Relaxed structures from a DFT study of Zn on Hf's site near the interface of amorphous HfO2 on amorphous InGaZn4O7

They can include metastable forms and reference structures, such as a clean host or a free molecule. Learned potentials proposed many of the starting structures, and made any amorphous part.

A periodic cell (Ga22Hf79In22O314Zn89, charge -2), relaxed in HSE06:
526
Lattice="11 11 0 -11 11 0 0 0 26.5684" pbc="T T T"
O -6.6 8.579 0.127
O 4.382 8.585 0.138
O -0.047 7.105 0.551
O -0.063 18.092 0.552
O 2.918 6.487 0.676
O 2.945 17.454 0.657
In 1.465 2.497 0.838
In 1.465 13.507 0.824
O -4.226 8.948 0.928
O 6.763 8.939 0.912
O -1.279 9.486 0.89
O -1.292 20.477 0.878
Zn 0.161 10.78 1.038
Zn -3.654 7.083 1.105
Zn -3.656 18.077 1.105
Zn 0.152 21.765 1.058
O -4.833 5.529 1.314
O -4.842 16.53 1.321
Zn -8.135 8.352 1.429
Zn -5.081 12.758 1.411
Zn 5.897 12.761 1.41
O 1.278 4.454 1.46
Zn 2.854 8.361 1.457
O -9.137 9.947 1.484
O 1.856 9.955 1.502
O -5.843 10.951 1.515
O 5.152 10.951 1.504
O 1.284 15.463 1.456
In -3.007 10.484 1.583
In 7.974 10.482 1.561
O -0.133 1.566 2.02
Zn 4.422 6.045 1.971
O -0.133 12.581 2.011
Zn 4.428 17.028 1.977
Zn -0.829 7.917 2.179
Zn -7.682 11.053 2.161
Zn 3.315 11.066 2.155
Zn -0.835 18.908 2.182
O -3.166 12.408 2.297
O 7.825 12.412 2.264
Zn -5.466 9.14 2.511
Zn 5.529 9.131 2.497
O -8.371 12.858 2.458
O 2.622 12.873 2.455
O -5.572 14.188 2.588
O 5.401 14.208 2.567
O -2.11 4.104 2.685
Zn -4.088 4.35 2.699
O -2.107 15.115 2.698
Zn -4.087 15.361 2.712
Ga -1.698 2.344 2.757
O -2.566 7.235 2.78
Ga -1.693 13.356 2.764
O -2.571 18.231 2.783
O -6.776 7.805 2.879
O 4.219 7.807 2.897
Zn 1.492 5.177 3.189
Zn 1.481 16.173 3.194
O 3.472 5.402 3.589
O 7.042 9.948 3.564
O -3.962 9.953 3.583
O 3.463 16.418 3.613
Zn 0.992 1.844 3.709
O 0.124 6.508 3.652
Zn 0.989 12.857 3.707
In -7.251 14.205 3.712
In 3.741 14.21 3.717
O 0.125 17.504 3.665
O -0.747 9.175 3.927
O -0.736 20.169 3.911
O -7.022 10.595 4.025
O 3.969 10.614 4.018
In -1.961 5.699 4.112
In -1.96 16.706 4.133
O 1.735 3.522 4.408
Zn -2.782 8.681 4.429
Zn 8.218 8.69 4.441
Zn -5.223 11.238 4.403
Zn 5.777 11.206 4.404
O 1.735 14.537 4.428
O -1.04 1.878 4.494
O -1.028 12.89 4.502
O -3.916 4.887 4.613
Ga 3.592 7.024 4.627
O 2.183 8.377 4.587
O -3.911 15.891 4.627
Ga 3.61 18.049 4.615
O 2.189 19.367 4.59
Zn 10.15 10.941 4.724
Zn -0.859 10.953 4.731
Ga 0.405 7.954 4.767
Ga 0.405 18.955 4.776
O -5.98 13.092 5.041
O 5.024 13.089 5.024
O -9.733 11.309 5.102
O 1.266 11.321 5.1
Ga -8.266 10.042 5.186
Ga 2.729 10.05 5.175
Zn -4.62 14.374 5.512
Zn 6.367 14.378 5.504
O -2.721 7.197 5.66
O -5.947 7.414 5.695
O 5.037 7.392 5.713
O -2.718 18.205 5.671
O -0.963 4.967 5.842
Zn 1.04 4.687 5.865
Zn 1.052 15.71 5.901
O -0.954 15.983 5.867
Zn -1.435 3.066 6.088
O 2.38 6.097 6.14
Zn -4.481 6.161 6.076
O -2.111 10.43 6.111
O 8.895 10.414 6.092
Zn -1.426 14.082 6.102
Zn -4.476 17.165 6.09
O 2.392 17.119 6.249
O 6 10.848 6.391
O -4.993 10.882 6.396
O 0.092 7.946 6.574
Ga 1.181 12.373 6.65
O 0.092 18.957 6.578
Ga 1.181 1.363 6.653
Zn 4.664 12.319 6.745
O -3.219 13.441 6.726
O 7.771 13.43 6.718
Zn -5.65 9.008 6.76
Zn 5.303 8.963 6.837
Zn -6.324 12.355 6.783
O 0.47 3.016 6.9
O -7.707 9.514 6.9
O 3.279 9.533 6.894
Ga -3.31 11.54 6.944
Ga 7.684 11.512 6.929
O 0.477 14.027 6.92
O -5.648 15.516 6.88
O 5.361 15.548 6.885
In -1.545 6.588 7.31
In -1.547 17.611 7.342
Zn 3.708 5.359 7.408
Zn -0.8 9.597 7.355
O -8.148 12.139 7.385
O 2.849 12.146 7.39
Zn -0.812 20.598 7.384
Zn 1.997 7.721 7.521
Zn 3.707 16.336 7.487
Zn 1.989 18.714 7.559
O 0.081 0.348 7.72
O 0.065 11.36 7.704
O -3.377 5.567 7.982
O -3.403 16.594 7.996
O -4.672 8.384 8.367
In 6.577 14.703 8.432
O 6.246 8.384 8.46
Ga -8.328 10.508 8.49
Ga 2.664 10.502 8.497
O -5.776 13.084 8.519
O 5.232 13.072 8.457
In -4.467 14.752 8.473
Zn 0.635 3.918 8.697
O -0.349 5.589 8.709
O 3.462 6.914 8.653
O -1.64 8.434 8.721
O 7.721 11.278 8.729
Zn 0.636 14.931 8.719
O -0.333 16.607 8.737
O -1.631 19.425 8.729
O 1.418 9.168 8.814
O -3.311 11.315 8.757
O 3.487 17.95 8.847
O 1.437 20.164 8.833
O 2.592 4.194 8.885
O 2.608 15.195 8.873
Zn -7.683 13.422 9.241
Zn 3.32 13.403 9.2
Ga 0.243 11.971 9.444
Ga 0.245 0.963 9.461
Zn -6.371 8.403 9.495
Zn 5.743 11.578 9.536
In -4.258 6.503 9.611
O -6.793 10.31 9.608
O 4.177 10.292 9.646
Zn -5.245 11.595 9.614
In -4.244 17.552 9.648
Zn 4.549 8.341 9.666
O -0.294 2.642 9.812
In -3.318 9.399 9.799
In 7.703 9.388 9.845
O -8.938 11.847 9.824
O 2.043 11.84 9.817
O -0.326 13.639 9.811
O 5.354 15.946 10.016
O -5.662 16.005 10.047
In -0.118 8.983 10.243
In -0.057 20.026 10.331
In 3.264 5.639 10.357
Ga -0.725 5.956 10.445
O -0.883 10.923 10.39
O 10.106 10.963 10.439
Zn -2.762 12.445 10.447
Zn 8.284 12.369 10.444
O -3.659 14.209 10.429
O 7.37 14.158 10.391
In 3.299 16.56 10.441
Ga -0.706 16.99 10.474
O -2.57 6.132 10.868
O -4.92 8.039 10.865
O -2.548 17.163 10.884
O 0.511 7.19 10.974
O 6.25 8.066 10.992
O 6.839 11.066 11.025
O 4.091 13.139 11.01
O 0.569 18.181 11.026
O -4.085 11.048 11.1
O -6.924 13.207 11.08
O 3.72 7.503 11.326
Zn 5.572 14.397 11.366
Zn -5.443 14.497 11.432
O -1.947 19.866 11.432
O -2.077 8.915 11.471
Zn -2.536 4.267 11.633
In 3.38 11.022 11.554
In -7.634 11.087 11.556
O -0.528 4.599 11.691
Zn -2.58 15.354 11.678
O -0.568 15.616 11.724
Zn -0.22 2.637 11.779
Zn -0.238 13.695 11.768
O -9.319 9.869 11.902
O 1.625 9.934 11.969
O 2.327 15.639 12.036
O 3.725 17.978 12.038
O 2.466 4.843 12.137
Zn 2.043 8.04 12.101
Zn -1.599 10.688 12.229
Zn 2.06 19.008 12.155
O -1.932 12.678 12.299
O 9.089 12.704 12.286
Zn 2.773 2.859 12.415
Zn 9.306 10.6 12.37
Zn 2.739 13.733 12.371
Zn -2.731 7.42 12.502
Ga -5.838 8.009 12.59
Ga 5.131 7.955 12.623
O -6.256 9.806 12.588
Zn -2.699 18.511 12.563
O 4.763 9.783 12.885
Zn 6.332 10.982 12.886
O 1.091 1.961 12.978
Zn 0.641 5.433 13.035
Zn -4.611 10.854 12.958
O 1.011 12.913 12.97
O 5.122 15.101 13.167
Zn 0.397 16.551 13.164
O -5.773 15.135 13.257
O -4.457 7.078 13.412
O 3.727 12.088 13.395
O 6.641 7.271 13.546
O -7.268 11.994 13.491
O -2.799 4.158 13.565
O 1.256 7.189 13.635
O -2.827 15.191 13.599
Zn 3.42 16.19 13.604
O 7.83 10.185 13.708
Zn 1.045 10.893 13.675
Zn -9.819 10.965 13.687
Zn 3.595 5.254 13.849
O -4.447 12.671 13.816
O 6.523 12.797 13.763
O 1.437 18.14 13.765
Zn -4.494 5.147 13.95
O -1.555 6.704 13.887
O -0.821 10.037 13.863
Ga 8.293 13.315 13.866
Ga -2.734 13.362 13.881
O -1.383 17.662 13.868
O -0.534 21.024 13.862
O 4.015 7.232 14
Zn -4.496 16.33 14.033
Zn -0.361 8.162 14.234
O -3.833 9.646 14.299
Zn -0.23 19.172 14.344
O 3.003 3.313 14.39
O 2.927 14.283 14.414
O -0.042 4.332 14.622
Zn -6.873 10.309 14.613
Zn 3.993 10.519 14.625
O -6.453 8.223 14.701
Hf -6.178 13.296 14.717
Hf 4.81 13.384 14.657
O -0.112 15.286 14.708
O 2.28 9.722 14.872
O -8.74 9.757 14.92
Hf 1.208 2.795 15.045
Hf 1.117 13.717 14.974
O -1.615 1.649 15.201
O -1.703 12.564 15.186
Hf -1.72 5.282 15.317
Hf 2.461 7.612 15.292
Hf 8.943 10.451 15.315
Hf -2.261 10.384 15.387
Hf -1.767 16.326 15.41
Hf 2.598 18.742 15.415
Hf -4.488 7.879 15.526
O 1.012 11.842 15.534
O 3.12 16.787 15.468
O -3.743 5.929 15.615
Zn 6.856 7.846 15.574
O -9.88 11.934 15.597
O 2.701 5.692 15.728
O -3.748 16.928 15.748
O -2.303 19.487 15.941
O 0.558 8.006 16.029
O -6.214 11.709 16.033
O 4.812 11.759 15.974
O 5.102 14.832 16.05
O -2.541 8.405 16.126
O -5.936 14.723 16.138
O -2.814 3.807 16.247
O 0.69 18.905 16.158
O -2.807 14.783 16.261
O 7.6 11.45 16.492
O -0.756 10.058 16.641
O -3.45 11.481 16.603
O -0.569 21.095 16.609
O 5.831 8.999 16.773
Hf 1.32 10.23 16.806
O 1.824 14.299 16.817
O 1.847 3.306 16.893
Hf -9.586 10.33 16.867
O -5.596 6.59 17.036
O -5.134 9.12 17.019
O -1.185 6.05 17.114
O 5.09 6.223 17.126
O 2.92 8.642 17.064
Hf 3.373 15.636 17.132
O -8.077 8.757 17.211
Hf -2.257 13.103 17.226
Hf 8.742 13.108 17.227
O -1.2 17.086 17.197
Hf -4.397 4.75 17.378
Hf 3.37 4.729 17.358
Hf -0.921 8.046 17.42
Hf -4.466 15.681 17.393
Hf -0.872 19.116 17.41
Hf 5.905 10.968 17.547
Hf -5.167 11.081 17.691
Hf 4.503 7.865 18.045
O 1.904 11.665 18.034
O -0.759 3.532 18.074
O -9.04 11.722 18.142
O -0.748 14.519 18.071
Hf -6.515 7.924 18.207
O -0.871 1.056 18.322
O -0.881 12.039 18.335
O -3.764 13.796 18.345
O 7.233 13.857 18.315
O 2.991 17.209 18.351
Hf 0.897 2.311 18.544
O 0.439 9.27 18.548
Hf 0.899 13.282 18.509
O 4.883 15.255 18.498
O 2.958 6.285 18.622
O -6.101 15.167 18.641
O 0.313 20.395 18.67
O -3.305 5.826 18.763
O -3.361 16.801 18.791
O 4.77 9.831 18.854
O -2.282 19.645 18.864
O -2.197 8.634 18.953
O -6.28 9.87 18.983
O 7.483 11.239 18.959
O -3.565 11.21 19.07
Hf -1.432 5.112 19.212
O 5.094 12.45 19.163
O 2.318 14.765 19.218
Hf -1.476 16.098 19.204
O 2.301 3.801 19.296
O -5.919 12.458 19.277
O 0.247 6.766 19.4
O 0.363 17.862 19.417
Hf -1.7 10.604 19.573
Hf 9.357 10.576 19.562
O 5.587 7.425 19.808
O -5.355 7.412 19.854
Hf 4.19 14.176 20.061
Hf 1.866 16.646 20.103
Hf 1.787 5.631 20.238
Hf 7.634 7.647 20.246
Hf -6.839 14.191 20.187
Hf -3.33 7.655 20.311
Hf 7.181 12.938 20.259
Hf -3.827 12.954 20.328
O -2.375 3.592 20.373
Hf 1.019 8.727 20.353
O -2.372 14.607 20.386
Hf 1.058 19.715 20.38
O 0.604 1.964 20.548
O 2.383 10.255 20.521
Hf 4.35 10.902 20.465
O 0.62 12.966 20.511
O -8.61 10.265 20.591
Hf -6.654 10.926 20.594
O -0.079 15.648 20.736
O 2.771 18.534 20.664
O -0.103 4.619 20.788
O 8.943 12.075 20.836
O -2.048 12.098 20.863
O -2.016 17.396 20.928
O -2.054 6.35 20.985
O 2.576 7.538 20.967
O -0.154 10.293 21.006
O 3.332 12.593 21.13
O 5.887 14.346 21.106
O -0.137 21.293 21.065
O -7.684 12.601 21.241
O -5.111 14.352 21.177
O 3.58 15.94 21.202
O 3.572 4.973 21.287
O -2.664 9.487 21.308
O 8.343 9.469 21.259
O 6.131 11.459 21.38
O -4.851 11.484 21.474
Hf -1.037 2.696 21.582
Hf -0.999 13.708 21.565
Hf -6.303 7.345 21.686
Hf 4.685 7.302 21.657
O 4.685 9.386 21.84
Hf 1.585 11.671 21.804
O -6.276 9.397 21.918
Hf -9.446 11.665 21.852
O -0.075 7.929 22.059
O 6.692 7.95 22.136
O -0.046 18.945 22.09
O -4.282 7.938 22.181
O 1.406 16.896 22.324
O 1.351 5.813 22.413
Hf -0.812 5.853 22.527
Hf -0.779 16.864 22.455
O 5.798 5.843 22.638
O -5.247 5.837 22.654
Hf -4.386 9.995 22.725
Hf 6.556 9.998 22.681
O -3.126 13.504 22.705
O 7.859 13.489 22.685
Hf -1.09 9.814 22.846
Hf -1.14 20.816 22.842
O -0.149 12.121 22.926
O 1.75 14.211 22.947
O -0.187 1.096 22.961
O 1.727 3.188 22.978
O -9.364 9.676 23.029
O 1.535 9.718 22.967
Hf -4.445 15.025 23.008
Hf 6.536 15.015 22.964
Hf 2.961 15.638 23.142
O -0.722 3.879 23.225
Hf 2.944 4.609 23.219
O -0.684 14.903 23.195
Hf 1.599 7.676 23.346
O 3.611 7.168 23.387
O 3.575 18.241 23.379
O -2.726 5.438 23.481
O 8.248 10.827 23.543
O -2.704 16.448 23.455
Hf 1.543 18.669 23.466
O -2.698 10.834 23.578
O 4.624 14.44 23.625
O -6.372 14.44 23.663
O -2.142 8.213 23.778
O -8.661 11.943 23.803
O 2.376 11.943 23.75
O -2.169 19.218 23.777
Hf -3.888 7.039 24.108
Hf -3.9 18.043 24.078
O 5.715 11.557 24.212
O -5.261 11.561 24.26
Hf 0.522 2.414 24.49
O 0.007 6.721 24.48
O -4.917 8.86 24.517
O 6.038 8.853 24.485
Hf 0.544 13.44 24.467
O -0.034 17.685 24.491
Hf 7.745 12.453 24.637
Hf -3.224 12.463 24.656
O -0.236 20.637 24.739
O -0.24 9.677 24.766
Hf 4.056 12.838 24.839
Zn -1.878 4.068 24.918
O 2.493 5.605 24.929
Hf -6.943 12.829 24.863
Zn -1.852 15.104 24.891
O 2.465 16.637 24.865
Hf -9.173 10.387 25.013
Hf 1.821 10.403 24.965
O -3.812 14.533 24.999
O 7.16 14.522 24.967
O -1.477 2.042 25.13
O -1.443 13.067 25.107
O 2.183 8.395 25.179
O -5.401 6.087 25.263
O 5.596 6.084 25.254
O 2.139 19.365 25.292
Hf -7.094 7.123 25.478
Hf 3.9 7.123 25.483
O 2.39 2.86 25.583
Hf -1.129 8.072 25.631
O 2.397 13.869 25.566
Hf -1.158 19.062 25.638
O -0.019 4.069 25.743
O 3.653 10.984 25.738
O 0 15.074 25.734
O -7.336 10.973 25.756
O -2.799 6.988 25.916
O -2.822 17.978 25.904
O 0.831 11.861 26.039
O 0.811 0.847 26.059
Hf -5.432 10.15 26.069
Hf 5.544 10.14 26.051
O 7.263 11.341 26.301
O -3.713 11.363 26.331
Zn -5.105 15.369 26.27
Zn 5.894 15.363 26.263
Hf 1.075 5.621 26.398
O -5.913 13.571 26.383
O 5.091 13.566 26.366
Hf 1.083 16.629 26.389
